## RuIrCuAl (space group P4mm), (110) surface, 8.1 Å film
HISS+SOC results
remark: doubtful: it includes the strain energy of another functional's geometry
surface energy: 2.33 J/m²

## Cd2ZnSSe2 (space group Pm), neutral Cd-site vacancy (site 2 of 4), 48-atom supercell, referenced to the pure elements
BEEF-vdW results
remark: doubtful: it includes the strain energy of another functional's geometry
formation energy E_f: 2.40 eV

## Zr2Pt3Se10 (space group C2/m)
SG4 results
hole effective mass mh* harmonically averaged over directions: 1.247 m_e

## HfNb5C4 (space group C2/m), (100) surface, 6.6 Å film
r²SCAN+SOC results
surface energy: 2.28 J/m²

## CuHg2BS4 (space group I-4)
DFT (PBEsol) results
bulk modulus B0: 84 GPa

## HfGe2BiO8 (100) (space group I-4m2), d_slab = 10.2 Å
DFT-LDA results
calculated band-gap energy: 0.00 eV

## LaAu2GaSi (100) (space group P4/nmm), d_slab = 4.3 Å
r2SCAN meta-GGA results
surface energy: 1.17 J/m²

## CsLiHgTe2 (space group I-4m2)
HSE06 hybrid DFT results
calculated maximum bandgap in the neighbourhood of the Fermi energy: 1.477 eV
calculated ε(lowest unoccupied) − ε(highest occupied): 1.477 eV

## CrP, (100) surface slab, thickness ~9 Å, Mn replacing the outermost Cr atoms
DFT (PBEsol) results
average nearest-neighbor distance: 2.277 Å
thickness excluding van der Waals radii: 7.808 Å
substituent–host NN distance in the slab: 2.228 Å

## SnGeSi4 (space group I-4m2), neutral Ge-on-Sn antisite defect, 30-atom simulation cell
DD-r²SCANH results
calculated maximum bandgap in the neighbourhood of the Fermi energy: 0.882 eV
calculated ε(lowest unoccupied) − ε(highest occupied): 0.882 eV

## Sn2PtS6 (space group C2/m), two-dimensional structure, 1L nanosheet
rev-vdW-DF2 results
hole effective mass mh* harmonically averaged over directions: 0.506 m_e

## ordered Sn0.25Ge0.3125Si0.4375 (space group Cm), neutral Ge self-interstitial, 32-atom simulation cell
DFT-LDA results
electronic DOS in a window of about ±0.4 eV centered on the Fermi energy: 0.233 states/eV per atom